Calculated properties

Q: What does r2SCAN give for ScMnSi (space group P-62m)?
A: The largest atomic moment is 3.38 μB, the magnetisation is 0.00 T, the size of the spin polarisation at Fermi level is 0.00 % and the lead of parallel spins over the best other order is -71 meV per magnetic atom.

Task: estimate the r2SCAN result for Co4Zn (space group I4/m).
Answer: largest atomic moment 1.86 μB, magnetisation 1.44 T, size of the spin polarisation at Fermi level 54 % and lead of parallel spins over the best other order 160 meV per magnetic atom